Crystal	Case	Theory	Remark	Result
SiOC(CH<sub>3</sub>)(CHC(CH<sub>3</sub>)(O))* → acac* + Si* on the Mo(110) surface	acac: acetylacetonate	harmonic transition-state theory on optB88-vdW//rev-vdW-DF2	the same calculation in rev-vdW-DF2 missed its lab check on barriers; the saddle has no imaginary mode on a rigid slab	log10 k<sub>fwd</sub> (s⁻¹) at 200 °C 13.0; log10 k<sub>fwd</sub> (s⁻¹) at 300 °C 13.1; log10 k<sub>fwd</sub> (s⁻¹) at 400 °C 13.1; lg(k<sub>rev</sub>/s⁻¹) at 300 °C, site-normalised, unit coverages 4.1
CH<sub>3</sub>CH(CH<sub>3</sub>)CH<sub>2</sub>CH(CH<sub>3</sub>)CH<sub>3</sub>* → CH<sub>3</sub>CH(CH<sub>3</sub>)CH<sub>2</sub>C(CH<sub>3</sub>)CH<sub>3</sub>* + H* on Ru(10-15)	-	harmonic transition-state theory on rev-vdW-DF2	this method missed its lab check on barriers	log10 k<sub>fwd</sub> (s⁻¹) at 200 °C 8.0; log10 k<sub>fwd</sub> (s⁻¹) at 300 °C 8.8; log10 k<sub>fwd</sub> (s⁻¹) at 400 °C 9.4; lg(k<sub>rev</sub>/s⁻¹) at 300 °C, site-normalised, unit coverages 6.5; log10 of the reactive sticking coefficient at 300 °C 0.0